First-principles data

| crystal | space group | system | method | remark | result |
|---|---|---|---|---|---|
| hydroxylated α-Al₂O₃(0001) with 15.3 bridging OH per nm² | - | reaction O-ZrCl3* + H2O → O-ZrCl2(OH)* + HCl (co-reactant's ligand exchange; following O-H* + ZrCl4 → O-ZrCl3* + HCl; the grafted Zr is bonded to one O and two OH of the surface), 1.37 nm² cell | HSE06-D3(BJ)//r²SCAN+rVV10 | r2SCAN+rVV10 missed its lab check on barriers | activation energy E_a measured from the adsorbed state 0.79 eV; TS energy relative to isolated reactants 0.05 eV; activation barrier for the reverse reaction, starting from the adsorbed products 0.15 eV; overall E_a (max. rise from any state to a later state, incl. desorption) 1.22 eV |
| amorphous In-Ga-Zn oxide (In:Ga:Zn = 3:1:1) | - | O atom (bonded to 3 In and 1 Zn; 3.07 Å from the defect) at an O vacancy holding one H (charge +1; as H on metal; the missing O was bonded to 3 In and 1 Zn; nearest metals In at 2.1 Å, In at 2.2 Å, Zn at 2.2 Å, In at 2.4 Å and Ga at 2.9 Å) | r2SCAN meta-GGA | such values missed their lab check; a learned potential made the glass; the sign means little, as η is near 1 | oxygen-17 quadrupolar coupling C_Q 2.29 MHz; EFG asymmetry parameter η 0.90 |
| tantalum(III) nitride | P6̄2m, #189 | Mn solute, rich limits set by the pure elements or spontaneous vacancies, ignoring other compounds | RPBE on r²SCAN geometries | the same calculation in r2SCAN missed its lab check; may not be converged with the cell's size; this route is in doubt | activation energy for Ta-vacancy-mediated diffusion at equilibrium under Ta-rich conditions, referenced to the most stable site 6.34 eV; equilibrium activation energy for diffusion by the Ta vacancy mechanism, relative to its most stable site (N-rich limit) 4.37 eV |
| rutile tin(IV) oxide | P4₂/mnm, #136 | cadmium-for-tin substitution, in its lowest form at each charge | HSE06 hybrid DFT | the supercell may bias an open shell's anisotropy; not checked against measurements | thermodynamic transition level ε(0/-1) relative to the valence band maximum at a hydrostatic volumetric strain of -1.5% 0.994 eV; thermodynamic transition level ε(0/-1) relative to the valence band maximum at a hydrostatic volumetric strain of +1.5% 0.864 eV; (0/-1) charge transition level above the VBM at -2% biaxial strain in the (001) plane 0.992 eV; (0/-1) charge transition level above the VBM at +2% biaxial strain in the (001) plane 0.725 eV; (0/-1) charge transition level above the VBM at -1% strain under uniaxial stress along [100] 0.954 eV; (0/-1) charge transition level above the VBM at +1% strain under uniaxial stress along [100] 0.921 eV |
| decomposition of chemisorbed or physisorbed CH₂NH to surface-bound CHNH and H on Al/Ru-terminated RuAl(110) | - | - | RPBE//rev-vdW-DF2 | - | energy barrier for the surface reaction from the adsorbed initial state 0.04 eV; E_a,app (from the gas-phase reactant) -1.00 eV |
| amorphous In-Ga-Zn oxide (In:Ga:Zn = 3:2:1) | - | In atom (with a share of the trapped electrons; neighbours O at 2.12, 2.24, 2.25, 2.34 and 2.36 Å; nearest metal In at 2.87 Å; 3.97 Å from the defect) at interstitial H (charge -1; as a hydroxyl; nearest metals Ga at 2.3 Å, Zn at 2.6 Å, In at 2.7 Å, Ga at 2.7 Å and Ga at 3.0 Å) | HSE06 on r²SCAN geometries | such values missed their lab check, which had only other elements; a learned potential made the glass; it may ionize in a larger cell; metals trap two of the electrons, and in HSE06 such forms are almost never as stable as charge +1 | nuclear quadrupole interaction constant C_Q(¹¹⁵In) -285 MHz; EFG asymmetry parameter η 0.50 |
| cobalt disilicide | Fm3̄m, #225 | one H atom captured by the Si monovacancy, H next to 1 Si and 2 Co, including the vacancy's formation, H taken from H2 gas, removed Si referred to the pure element | r²SCAN+rVV10 on rescaled r²SCAN geometries | not checked against measurements | energy of solution ΔE_sol (ZPE not included) 2.39 eV; energy of dissolution (r2SCAN ZPVE included) 2.42 eV |
| amorphous In-Ga-Zn oxide (In:Ga:Zn = 2:1:3) | - | O atom (bonded to 1 In and 2 Zn; 2.86 Å from the defect) at an O vacancy (charge 0; the missing O was bonded to 1 In, 1 Ga and 2 Zn; nearest metals Zn at 1.6 Å, Zn at 1.6 Å, In at 2.0 Å, Ga at 2.3 Å and Zn at 3.3 Å) | r2SCAN meta-GGA | such values missed their lab check; a learned potential made the glass | oxygen-17 quadrupolar coupling C_Q 4.19 MHz; EFG asymmetry parameter η 0.15 |
| quartz-type germanium(IV) oxide | - | gold-for-germanium substitution, with the pure elements as reservoirs | HSE06 hybrid DFT | not converged with the cell's size; not checked against measurements | formation energy at the VBM for charge state +3 4.63 eV; formation energy at the VBM for charge state +2 5.55 eV |
| non-crystalline MgSiO₃ | - | reaction Si-O + HBr → Si-Br + H-O of one molecule with one Si-O bond, at one 1.64 Å bond picked for a low transition state, with the attacked Si bonded to 4 O, and the leaving O to 2 Si and 1 Mg at angles of 124° and 130° to the bond | rev-vdW-DF2 on r²SCAN+rVV10 geometries | barely checked against measurements; a learned potential made the glass; other bonds change too; probably about 0.2 eV too low, to judge by coupled cluster on molecules; the search is unsure in glasses with a metal; includes the molecule's move from another atom, where it may react more easily | ΔE‡ relative to the molecule's lowest minimum beside the bond 0.71 eV |
| amorphous In-Ga oxide (In:Ga = 2:1) | - | O atom (bonded to 3 In; 2.82 Å from the defect) at an O vacancy holding one H (charge -1; as H on metal; the missing O was bonded to 2 In and 1 Ga; nearest metals In at 1.9 Å, In at 2.0 Å, Ga at 2.8 Å, In at 3.4 Å and In at 3.4 Å) | HSE06 on r²SCAN geometries | such values missed their lab check; a learned potential made the glass; it may ionize in a larger cell; metals trap two of the electrons, and in HSE06 such forms are almost never as stable as charge +1; includes a lasting rearrangement of the glass | oxygen-17 quadrupolar coupling C_Q 3.11 MHz |
| dissociation of adsorbed HCOOH into adsorbed COOH and H on Rh(211) at an EtCp precoverage of 1.7 nm⁻² | - | 1.78 nm² cell | rev-vdW-DF2 | not checked against measurements | Δ_rE for separately adsorbed species -0.66 eV |